{"compound": "orthorhombic ZnGeN2", "space_group": "Pna21", "method": "DFT-r2SCAN", "energy of cohesion [eV atom⁻¹]": 4.07}
{"compound": "alpha-MgH2", "space_group": "P42/mnm", "system": "on the r2SCAN structure", "method": "diffusion Monte Carlo", "energy of cohesion [eV atom⁻¹]": 2.35, "lab value": "cohesive energy = 658.3 kJ/mol (298.15 K, atomisation enthalpy at 298 K)"}
{"compound": "LaV2Al20", "space_group": "Fd-3m", "method": "DFT-r2SCAN", "energy of cohesion [eV atom⁻¹]": 3.93}
{"compound": "α-CaF2", "method": "r2SCAN+rVV10", "energy of cohesion [eV atom⁻¹]": 5.62, "lab value": "cohesive energy = 370 kcal/mol (total bonding energy per mole of formula units)"}
{"compound": "Li2ZnSnSe4", "space_group": "Pc", "method": "DFT-r2SCAN", "energy of cohesion [eV atom⁻¹]": 3.20}
{"compound": "zinc-blende BeS", "space_group": "F-43m", "system": "on the r2SCAN structure", "method": "diffusion Monte Carlo", "energy of cohesion [eV atom⁻¹]": 4.40, "lab value": "cohesive energy = 199.7 kcal/mol"}
{"compound": "monoclinic Bi4O3(BO3)2", "space_group": "#14", "method": "DFT-r2SCAN", "energy of cohesion [eV atom⁻¹]": 4.90}
{"compound": "ferroelectric Sn2P2S6", "method": "r2SCAN+rVV10", "energy of cohesion [eV atom⁻¹]": 3.68}
{"compound": "hcp Tc", "method": "r2SCAN+rVV10", "energy of cohesion [eV atom⁻¹]": 6.65, "lab value": "cohesive energy = 678 kJ/mol (atomisation enthalpy)"}
{"compound": "monoclinic Mo2S3", "space_group": "#11", "method": "DFT-r2SCAN", "energy of cohesion [eV atom⁻¹]": 4.84}
{"compound": "trigonal Ba3MgTa2O9", "space_group": "#164", "method": "DFT-r2SCAN", "energy of cohesion [eV atom⁻¹]": 6.58}
{"compound": "monoclinic Al2Mo3O12", "method": "r2SCAN+rVV10", "energy of cohesion [eV atom⁻¹]": 5.98}
{"compound": "cubic CsPbCl3", "method": "DFT-r2SCAN", "energy of cohesion [eV atom⁻¹]": 3.25}
{"compound": "α-CaB4O7", "method": "DFT-r2SCAN", "energy of cohesion [eV atom⁻¹]": 6.70}
{"compound": "cubic MgS", "space_group": "#216", "method": "r2SCAN+rVV10", "energy of cohesion [eV atom⁻¹]": 4.09, "lab value": "MgS (Fm-3m): cohesive energy = 4 eV per atom (from formation heats)"}
{"compound": "cubic HgIn2S4", "space_group": "#227", "method": "DFT-r2SCAN", "energy of cohesion [eV atom⁻¹]": 3.08}
{"compound": "tetragonal WOCl4", "space_group": "#79", "method": "r2SCAN+rVV10", "energy of cohesion [eV atom⁻¹]": 4.19}
{"compound": "C15 CePt2", "method": "DFT-r2SCAN", "energy of cohesion [eV atom⁻¹]": 6.24}
{"compound": "sulvanite Cu3VS4", "method": "DFT-r2SCAN", "energy of cohesion [eV atom⁻¹]": 4.23}
{"compound": "beta-LiGaO2", "method": "DFT-r2SCAN", "energy of cohesion [eV atom⁻¹]": 4.71}
{"compound": "orthorhombic Os2Si3", "space_group": "#60", "method": "DFT-r2SCAN", "energy of cohesion [eV atom⁻¹]": 6.50}
{"compound": "antifluorite Li2Te", "space_group": "#225", "system": "on the r2SCAN structure", "method": "diffusion Monte Carlo", "energy of cohesion [eV atom⁻¹]": 3.11, "lab value": "cohesive energy = 2.97 eV per atom (heats of formation)"}
{"compound": "tetragonal NbIr", "space_group": "#123", "method": "DFT-r2SCAN", "energy of cohesion [eV atom⁻¹]": 7.34}
{"compound": "BiTeI", "space_group": "P3m1", "method": "r2SCAN+rVV10", "energy of cohesion [eV atom⁻¹]": 2.58}
{"compound": "CrP4", "space_group": "C2/c", "method": "r2SCAN+rVV10", "energy of cohesion [eV atom⁻¹]": 3.92}
{"compound": "σ-Ta2Al", "space_group": "P42/mnm", "method": "DFT-r2SCAN", "energy of cohesion [eV atom⁻¹]": 6.77}
{"compound": "Tl3AsS4 fangite", "method": "DFT-r2SCAN", "energy of cohesion [eV atom⁻¹]": 3.00}
{"compound": "GaF3", "space_group": "R-3c", "system": "on the r2SCAN structure", "method": "diffusion Monte Carlo", "energy of cohesion [eV atom⁻¹]": 4.48, "lab value": "cohesive energy = 4.35 eV per atom (heats of formation)"}
{"compound": "orthorhombic CoGa2O4", "space_group": "#74", "method": "DFT-r2SCAN", "energy of cohesion [eV atom⁻¹]": 4.90}
{"compound": "Eu2ZnGe2OS6", "space_group": "P-421m", "method": "DFT-r2SCAN", "energy of cohesion [eV atom⁻¹]": 4.27}
{"compound": "cubic YB6", "space_group": "#221", "method": "DFT-r2SCAN", "energy of cohesion [eV atom⁻¹]": 6.36}
{"compound": "delta′-LiAl3", "method": "DFT-r2SCAN", "energy of cohesion [eV atom⁻¹]": 3.18}